## dichlorodioxomolybdenum(VI) in Cc, No. 9, 2D sheet, 2 layers
r²SCAN+rVV10 results
remark: doubtful
direction-averaged hole mass mh (harmonic mean): 6.462 m0

## Nb5BGe3 in P6_3/mcm, No. 193, antimony on the germanium site (Sb(Ge)), 16.7% Sb
r2SCAN results
near-Fermi-level density of states (DOS, window half-width ≈ 0.4 eV): 0.502 states/eV per atom

## Pt5PdCu4 in P4/mmm, (110) surface, 3.9 Å film
PBEsol results
specific surface energy: 2.21 J/m2

## AgBa2O2F in R-3m, No. 166
N12-SX results
theoretical Eg: 4.09 eV

## SrZrCu10 in Pmmm, Pd substituting for Cu (site 2 of 5), 1 in 20
MACE-MPA-0 (machine-learned potential) results
substitutional energy: -0.91 eV

## Nb-Mn-Rh compound Nb6MnRh in Pm-3, No. 200, gold on the rhodium site (Au(Rh)), 1 in 4
r2SCAN results
a: 5.120 angstrom
doped-site bond distance d_avg, averaged over the 12 nearest neighbours: 2.905 angstrom
relative change in mean atomic volume: 0.633 %

## Gd-Rh-In compound Gd4RhIn in F-43m, No. 216, gallium on the indium site (Ga(In)), 1 in 4
PBEsol results
substitutional energy: 0.05 eV

## gallium tin antimonide GaSn2Sb in I-42d, No. 122, (110) face, 6.7 Å film
MS-B86bl results
workfunction: 4.31 eV

## Ru-Rh-Al compound Ru4RhAl5 in P4/m, No. 83
N12 results
remark: doubtful: it includes the strain energy of another functional's geometry
E_f: -0.76 eV atom⁻¹

## Ti-Ni-Zn compound Ti2NiZn5 in I4/mmm, No. 139
LDA results
near-Fermi-level density of states (DOS, window half-width ≈ 0.4 eV): 0.655 states/eV per atom

## SrTa4O11 in P6322, Y substituting for Ta (site 1 of 2), 1 in 8
HSE06 results
theoretical widest band gap in the vicinity of the Fermi level: 3.418 eV
theoretical occupied-unoccupied gap: 1.703 eV
net spin magnetic moment per cell: 2 μ_B
largest on-site spin moment: 0.750 μ_B

## Ni-Cu compound NiCu3 in P-6m2, No. 187, (11-20) face, 7.5 Å film
PET-OMat-S (machine-learned potential) results
specific surface energy: 1.87 J/m2

## Bi3Sb3S2Te7 in P1, No. 1, 2D sheet, 1 layer
rVV10 results
cleaving energy: 0.40 J/m2

## Pt-Mn compound PtMn in P4/mmm, No. 123, iridium on the platinum site (Ir(Pt)), 1 in 16
HSE06 results
net spin magnetic moment per cell: 0.000 μ_B

## orthorhombic Al6Mn, indium on the manganese site (In(Mn)), 1 in 4
AM05 results
near-Fermi-level density of states (DOS, window half-width ≈ 0.4 eV): 0.414 states/eV per atom

## Ir-Pt-Sn compound IrPtSn4 in P4/mmm, No. 123
v2-sregTM results
remark: doubtful
near-Fermi-level density of states (DOS, window half-width ≈ 0.4 eV): 0.299 states/eV per atom

## ordered Sc0.375In0.25Al0.375N in P2/m, No. 10, neutral indium-site vacancy (V(In)) (site 2 of 2), 32-atom cell, from the pure elements
HSE06 results
remark: doubtful: it includes the strain energy of another functional's geometry
defect formation energy: 6.11 eV

## Rh6SrGeAs3 in P-6m2, No. 187, neutral arsenic on the rhodium site (As(Rh)) (12-fold site), 33-atom cell, from the pure elements
r2SCAN results
defect formation energy: 2.36 eV

## kesterite copper zinc tin sulphide, germanium on the zinc site (Ge(Zn)), 1 in 4
PBEsol results
substitutional energy: 2.07 eV

## NaTbS2 in R-3m, (11-20) surface, 7.9 Å film
HSE06 results
IP: 5.41 eV

## yttrium gallium arsenide Y6GaAs2 in P-62m, No. 189, (10-10) face, 13.6 Å film
PBEsol results
specific surface energy: 0.83 J/m2

## YCoSi in P4/nmm, Hf substituting for Y, 1 in 8
r2SCAN results
near-Fermi-level density of states (DOS, window half-width ≈ 0.4 eV): 0.704 states/eV per atom

## thallium cadmium bromide TlCdBr3 in Pnma, No. 62, (001) face, 7.6 Å film
HSE06 results
theoretical smallest direct gap: 4.277 eV

## barium ruthenium vanadium oxide BaRuV2O8 in P-3m1, No. 164, molybdenum on the vanadium site (Mo(V)), 1 in 6
PBEsol results
near-Fermi-level density of states (DOS, window half-width ≈ 0.4 eV): 0.308 states/eV per atom
electron spin polarization in an energy window around EF: -65.77 %
net spin magnetic moment per cell: 4.996 μ_B
largest on-site spin moment: 0.930 μ_B

## Sc-Ru-Ir compound Sc3Ru2Ir in P4/mmm, No. 123
r2SCAN results
near-Fermi-level density of states (DOS, window half-width ≈ 0.2 eV): 0.541 states/eV per atom

## calcium indium nitride Ca3InN3 in Cmcm, No. 63, neutral native nitrogen interstitial (N(i)), 28-atom cell
TASK results
net spin magnetic moment per cell: 1 μ_B

## Ni2PO5 in Fddd, No. 70, neutral nickel-site vacancy (V(Ni)), 32-atom cell, from the pure elements
LDA results
remark: doubtful: it includes the strain energy of another functional's geometry
defect formation energy: 2.95 eV

## Heusler Co2MnSi, arsenic on the manganese site (As(Mn)), 1 in 8
MS-B86bl results
remark: doubtful: it includes the strain energy of another functional's geometry
substitutional energy: 1.42 eV

## Mn4CuS8 in F-43m, (001) surface, 13.8 Å film
PBEsol results
remark: not the ground state; doubtful
specific surface energy: 0.13 J/m2

## yttrium zirconium oxide YZr4O9 in P1, No. 1, neutral oxygen-site vacancy (V(O)) (site 2 of 9), 28-atom cell
r²SCAN+D3(BJ)-ATM results
near-Fermi-level density of states (DOS, window half-width ≈ 0.4 eV): 0.133 states/eV per atom

## Ti-Sn compound Ti3Sn in I4/mmm, No. 139, (100) face, 8.0 Å film
WC results
theoretical Eg: 0.00 eV

## germanium in P-3m1, No. 164, substitutional molybdenum impurity (Mo(Ge)), 1 in 36
r²SCAN+D3(BJ) results
theoretical widest band gap in the vicinity of the Fermi level: 0.467 eV
theoretical occupied-unoccupied gap: 0.467 eV